a free-standing (11-20) film of 6 cation layers cut from α (corundum, R-3c) Al2O3, indexed on a 4.8 × 4.8 × 13.0 Å cell, with 4 H2O taken up on each face per 36 Å² cell | PBEsol on r2SCAN+rVV10 geometries (remark: not checked against measurements) | energy relative to the bulk α (corundum, R-3c) phase and free H2O at 0 K: -104.3 meV per cation